Calculated properties

* first TS on the In–As cleavage pathway for water attack on the InAs model cluster InCl2(H2O)-AsH2 in aqueous solution, 3 further explicit waters, in pure water, hydrolysis; at this point: H transfer: ωB97M-V/SMD//B3LYP-D4 In-As Wiberg bond order (bond to the leaving group) 0.76, intrinsic atomic orbital charge on the central In 1.14 e, intrinsic atomic orbital charge on the leaving As 0.14 e
* the third transition state in the aqueous cleavage of the In-As bond of InCl2(H2O)-AsH2 (a cluster model of InAs) by HCl, 3 further explicit waters, etchant at 1 mol/L, its parts already together, a path on which the metal first binds the new group; at this point: In-As breaks: ωB97M-V/SMD//B3LYP-D4 (remark: the vibrations don't confirm a saddle) In-As Wiberg bond order (bond to the leaving group) 0.07, intrinsic atomic orbital charge on the central In 1.20 e, intrinsic atomic orbital charge on the leaving As 0.12 e
* intermediate in the aqueous cleavage of the In-As bond of InCl2(H2O)-AsH2 (a cluster model of InAs) by water, 3 further explicit waters, in pure water, hydrolysis; at this point: with the bond whole and no new group other than water on the metal: ωB97M-V/SMD//B3LYP-D4 In-As Wiberg bond order (bond to the leaving group) 0.49, intrinsic atomic orbital charge on the central In 1.21 e, intrinsic atomic orbital charge on the leaving As 0.29 e